- Si³⁺–O–Si⁴⁺ migration path of Si in model D of the Si(110)–SiO<sub>2</sub> interface (across 7, θ(Si–O–Si) = 127°) at a strain of -3.0%: r2SCAN (VASP, relaxed, force limit: 0.015) energy of formation relative to the atom in the silicon crystal 4.66 eV